{"compound": "α-Al2O3 (surface orientation (0001), no adsorbates)", "system": "ordered monolayer of the carboxylic acid C11H5F17O2 (R-COOH → RCOO* + H*, R = 1H,1H,2H,2H-perfluorodecyl, H* on a surface anion)", "method": "BEEF-vdW on rev-vdW-DF2 geometries", "remark": "this kind of calculation missed its lab check; at one density or more, includes a rearrangement of the surface; at one density or more, a surface atom has sunk, which raises the work function, and another form may be as low", "packing density with the lowest energy per molecule (out of 2.04, 2.56 and 3.41) [molecules/nm²]": 2.04}
{"compound": "bare (100)-oriented copper surface", "system": "ordered monolayer of the phosphonic acid C12H11O3P (R-PO(OH)2 → RPO3H* + ½ H2, R = biphenyl-4-yl)", "method": "optB88-vdW on rev-vdW-DF2 geometries", "remark": "this kind of calculation missed its lab check; at one density or more, a proton has passed between the heads, so the equation gives their average form", "packing density with the lowest energy per molecule (out of 3.94, 4.51 and 5.26) [molecules/nm²]": 3.94}
{"compound": "bare (001) surface of the monoclinic polymorph of HfO2", "system": "ordered monolayer of the amine C10H6F17N (R-NH2 → RNH2*, R = 1H,1H,2H,2H-perfluorodecyl)", "method": "rev-vdW-DF2", "remark": "this kind of calculation missed its lab check; at one density or more, includes a rearrangement of the surface", "packing density with the lowest energy per molecule (out of 1.9, 2.53 and 3.79) [molecules/nm²]": 2.53}
{"compound": "bare (110)-oriented molybdenum surface", "system": "ordered monolayer of the thiol C6H5F9S (R-SH → RS* + ½ H2, R = 1H,1H,2H,2H-perfluorohexyl)", "method": "BEEF-vdW on rev-vdW-DF2 geometries", "remark": "this kind of calculation missed its lab check", "packing density with the lowest energy per molecule (out of 2.38, 2.86 and 3.58) [molecules/nm²]": 2.86}
{"compound": "bare anatase TiO2(101)", "system": "ordered monolayer of the amine C12H27N (R-NH2 → RNH2*, R = dodecyl)", "method": "r2SCAN+rVV10 on rev-vdW-DF2 geometries", "remark": "this kind of calculation missed its lab check", "packing density with the lowest energy per molecule (out of 2.58, 3.45 and 5.17) [molecules/nm²]": 2.58}
{"compound": "bare (0001)-oriented ruthenium surface", "system": "ordered monolayer of the sulfonic acid C18H38O3S (R-SO3H → RSO3* + ½ H2, R = octadecyl)", "method": "optB88-vdW on rev-vdW-DF2 geometries", "remark": "this kind of calculation missed its lab check", "packing density with the lowest energy per molecule (out of 3.17, 3.97 and 4.54) [molecules/nm²]": 4.54}
{"compound": "bare (001) surface of the monoclinic polymorph of WO3", "system": "ordered monolayer of the thiol C12H26S (R-SH → RS* + H*, R = dodecyl, H* on a surface anion)", "method": "rev-vdW-DF2", "remark": "this kind of calculation missed its lab check; at one density or more, protons moved, so the layer isn't quite the equation's product", "packing density with the lowest energy per molecule (out of 1.84 and 3.69) [molecules/nm²]": 3.69}